Computed values

crystal  theory  result
Fm-3m TiN(100) on C2/m Ga4GeO8(20-1)  r2SCAN+rVV10  shortest interatomic distance across the interface 2.11 Å; interface dipole -2.57 eV
RuO₂ (100) (P4₂/mnm) on a BeTe (110) (F4̄3m) substrate  r2SCAN+rVV10  shortest interatomic distance across the interface 1.47 Å; interface dipole 0.940 eV
Al (110) (Fm3̄m) on a SiC₂N₄ (110) (Pn3̄m) substrate  r2SCAN+rVV10  shortest interatomic distance across the interface 1.96 Å; interface dipole -0.000986 eV
MoSi₂ (001) (I4/mmm) on an Al₄SiC₄ (101̄0) (P6₃mc) substrate  r2SCAN+rVV10  shortest interatomic distance across the interface 1.92 Å; interface dipole 0.610 eV
R-3m LiPb(01-12) on C2/c Ta2O5(100)  r2SCAN+rVV10  shortest interatomic distance across the interface 1.89 Å; interface dipole -0.554 eV
Lu (101̄0) (P6₃/mmc) on a LaAlO₃ (100) (Pm3̄m) substrate  r2SCAN+rVV10  shortest interatomic distance across the interface 2.15 Å; interface dipole 1.78 eV
W (110) (Im3̄m) on an Al₂O₃ (011̄2) (R3̄c) substrate  r2SCAN+rVV10  shortest interatomic distance across the interface 2.14 Å; interface dipole 1.18 eV
Fm-3m TbAs(100) on Fm-3m CaSe(100)  r2SCAN+rVV10  shortest interatomic distance across the interface 2.92 Å; interface dipole 0.605 eV
Al (110) (Fm3̄m) on a BiPO₄ (101̄0) (P3₁21) substrate  r2SCAN+rVV10  shortest interatomic distance across the interface 1.78 Å
Pm-3m HfIr3(100) on F-43m ZnS(100), fit 2  r2SCAN+rVV10  shortest interatomic distance across the interface 2.40 Å; interface dipole -1.51 eV
Im-3m Cs(111) on R-3m B(10-11)  r2SCAN+rVV10  shortest interatomic distance across the interface 3.12 Å
Pd₃Te₂ (010) (Cmcm) on a ZrO₂ (001) (P4₂/nmc) substrate  r2SCAN+rVV10  shortest interatomic distance across the interface 2.20 Å; interface dipole 0.174 eV